Simulation summary

Formula, System, Functional, Remark, Result
"rearranged form of amorphous Si₃N₄ with F and NH, after adsorbing 0.9 HF per nm²", A = 1.16 nm² per surface cell, r²SCAN+rVV10, "a rebuilt layer, which a real surface needn't reach; one patch of a glass that a learned potential made", vacuum-referenced VBM of the slab's upper half -6.49 eV; E_CBM − E_vac for the slab's top half -2.07 eV
"initially bare hexagonal La2O3(0001), after adsorbing 5.8 HF per nm²", 1.20 nm² cell, r²SCAN+rVV10, "a rebuilt layer, which a real surface needn't reach", vacuum-referenced VBM of the slab's upper half -4.57 eV; E_CBM − E_vac for the slab's top half -0.84 eV
"initially bare rutile TiO2(110), after replacing 7.8 O per nm² by S", 1.15 nm² cell, HSE06//r²SCAN+rVV10, sensitive to the slab's thickness, vacuum-referenced VBM of the slab's upper half -6.64 eV; E_CBM − E_vac for the slab's top half -5.33 eV
"hydroxylated monoclinic HfO₂(001), with 7.6 bridging OH per nm², after replacing 1.9 OH per nm² by Br", A = 1.05 nm² per surface cell, HSE06//r²SCAN+rVV10, -, vacuum-referenced VBM of the slab's upper half -7.40 eV; E_CBM − E_vac for the slab's top half -2.28 eV
AlN(0001) (0.75 ML OH and 0.25 ML H₂O filling the Al top sites) + 4.0 HF adsorbed per nm², A = 1.00 nm² per surface cell, HSE06//r²SCAN+rVV10, "a rebuilt layer, which a real surface needn't reach; the polar slab has an unscreened field; the starting surface has a lower form", vacuum-referenced VBM of the slab's upper half -7.43 eV
"GaN(101̄0) with one NH₂ on each top Ga and one H on each top N, after 6.1 NH₂ per nm² are replaced by Cl", A = 0.99 nm² per surface cell, HSE06//r²SCAN+rVV10, -, vacuum-referenced VBM of the slab's upper half -7.68 eV; E_CBM − E_vac for the slab's top half -4.48 eV
"bare 2×1-reconstructed diamond(100), dimers symmetric, following chlorine adsorption to 7.9 × 10¹⁴ cm⁻²", A = 1.01 nm² per surface cell, r²SCAN+rVV10, r2SCAN+rVV10's magnetism here may be an artefact; this method missed its lab check on level shifts, vacuum-referenced VBM of the slab's upper half -6.63 eV; E_CBM − E_vac for the slab's top half -4.05 eV
"mixed H/Cl-terminated Ge(110), made from the one-H-per-top-Ge-atom surface by replacing 0.7 H per nm² with Cl", A = 1.36 nm² per surface cell, r²SCAN+rVV10, this method missed its lab check on level shifts, vacuum-referenced VBM of the slab's upper half -4.67 eV; E_CBM − E_vac for the slab's top half -3.64 eV